First-principles data

formula & space group & case & functional & remark & result \\
\hline
alpha-gallium nitride & - & pair made of Cd incorporated on the Ga sublattice and Ca incorporated on the Ga sublattice, net spin moment: 0 μB for charge 0, 1 μB for charge -1 & DD-r2SCAN & the spin is unsure; may be a broken-symmetry spin state; the carrier's state changes on the way, so the curve is extrapolated; from an extrapolated curve; such barriers missed their lab check, and real ones can be far lower & classical electron-capture energy barrier from the crossing of the configuration-coordinate curves, initial charge 0 1.92 eV \\
alpha-quartz SiO2 & P3221 & C on O's site next to F on O's site, net spin 0 μB at charge +3 and 1 μB at charge +2 & r2SCAN meta-GGA & one charge is never the lowest (negative U); the pair isn't bound at some charges; an unsure charge correction; such barriers missed their lab check, and real ones can be far lower & classical hole-capture energy barrier from the crossing of the configuration-coordinate curves, initial charge +2 0.24 eV; Marcus barrier height for hole trapping at the defect with charge +2 0.23 eV \\
alpha-alumina & R-3c & As incorporated on the O sublattice, net spin moment: 1 μB for charge +2, 0 μB for charge +1 & HISS & one charge is never the lowest (negative U); such barriers missed their lab check, and real ones can be far lower & classical hole-capture energy barrier from the crossing of the configuration-coordinate curves, initial charge +1 1.10 eV; Marcus barrier height for hole trapping at the defect with charge +1 0.73 eV \\
4H-silicon carbide & - & pair made of a C vacancy and Ge incorporated on the Si sublattice, hk pair with h on the Si sublattice and k on the C sublattice, net magnetic moment 0 μB when the charge is +2 and 1 μB when it is +1 & HISS & the carrier changes its orbital on the way; from an extrapolated curve; such barriers missed their lab check, and real ones can be far lower & classical electron-capture energy barrier from the crossing of the configuration-coordinate curves, initial charge +2 0.62 eV \\
beta-gallium oxide & C2/m & Co incorporated on the Ga sublattice, Ga site with O coordination number 6 and average bond distance 2.00 Å, supercell moment 1 μB for charge +1, 0 μB for charge 0 & DD-r2SCAN & the spin is unsure; a lower electronic state was found; the host also self-traps holes; such barriers missed their lab check, and real ones can be far lower & classical hole-capture energy barrier from the crossing of the configuration-coordinate curves, initial charge 0 0.20 eV; Marcus barrier height for hole trapping at the defect with charge 0 0.17 eV \\
monoclinic zirconia & - & Ni incorporated on the Zr sublattice, net spin moment: 2 μB for charge 0, 1 μB for charge -1 & HSE06 hybrid DFT & the same atoms are lower as another defect; from an extrapolated curve; such barriers missed their lab check, and real ones can be far lower & classical electron-capture energy barrier from the crossing of the configuration-coordinate curves, initial charge 0 1.89 eV; E$_b$ (Marcus), electron capture, q = 0 1.68 eV \\
monoclinic HfO2 & P21/c & Sn on Hf's site next to interstitial H, net spin 0 μB at charge +1 and 1 μB at charge 0 & HISS & one charge is never the lowest (negative U); from an extrapolated curve; such barriers missed their lab check, and real ones can be far lower & classical electron-capture energy barrier from the crossing of the configuration-coordinate curves, initial charge +1 0.00 eV \\
wurtzite aluminum nitride & - & Re incorporated on the Al sublattice, total magnetic moment 4 μB for q = 0 and 5 μB for q = -1, metastable configuration at q = 0 & DD-r2SCAN & such barriers missed their lab check, and real ones can be far lower & classical electron-capture energy barrier from the crossing of the configuration-coordinate curves, initial charge 0 0.48 eV; E$_b$ (Marcus), electron capture, q = 0 0.41 eV \\
ordered Hf$_{0.5}$Zr$_{0.5}$O$_2$ & Pc & pair made of interstitial H and Mg incorporated on the Hf sublattice, net spin moment: 0 μB for charge +1, 1 μB for charge 0 & HSE06 hybrid DFT & one charge is never the lowest (negative U); one vibration describes it poorly; from an extrapolated curve; such barriers missed their lab check, and real ones can be far lower & classical electron-capture energy barrier from the crossing of the configuration-coordinate curves, initial charge +1 0.01 eV; E$_b$ (Marcus), electron capture, q = +1 0.00 eV \\